Ta2CoP (Amm2) was studied in DFT (PBEsol), where its cell volume per atom equals 14.0 Å³/atom.